zinc-blende GaAs (F-43m), B on Ga's site next to a vacancy of As, charge 0, spin 1/2, about Cs symmetry / DD-PBE0 on HSE06 geometries (remark: this charge is never the stable one) / net spin on all the As atoms 0.16 electrons / net spin on all the B atoms 0.56 electrons / net spin on all the Ga atoms 0.28 electrons